bixbyite In2O3 [Ia-3], C on O's site next to Sn on In's site, charge 0, spin 1/2, on the In site with 6 O at a mean 2.18 Å, about C1 symmetry, nucleus: In with 5 O at 2.14 to 2.43 Å and 1 C at 2.18 Å, 2.18 Å from the atom with the most spin by HSE06 (remark: the isotropic part lacks core polarization) => isotropic hyperfine coupling constant a<sub>iso</sub> for ¹¹⁵In -228 MHz, ¹¹⁵In anisotropic HF coupling A<sub>aniso</sub> (A∥ = A<sub>iso</sub> + 2A_aniso) 4.45 MHz